DFT results

copper (Cu) (Fm-3m), cleavage along a (111) plane doped with Cd at Cu sites, 4.52 Cd per nm² or 1 per 4 primitive cells of the plane, neutral cell, cut between atomic planes 2.06 Å apart, with Cd on the relaxed surface after cleaving
functional: DFT (r2SCAN)
work function (of the face with Cd): 4.4 eV

reaction Al(Me-amd)(CH3)* → Al(CH3)* + Me-amd* on Ru(10-11), Me-amd: N,N'-dimethylacetamidinate
functional: harmonic transition-state theory on rev-vdW-DF2
remark: this method missed its lab check on barriers
log10(k_f/s⁻¹) at 200 °C: 9.1
log10(k_f/s⁻¹) at 300 °C: 9.8
log10(k_f/s⁻¹) at 400 °C: 10.2
log₁₀(k_−1/s⁻¹), reverse step, per site with θ = 1 for each reacting adsorbate, T = 300 °C: 6.5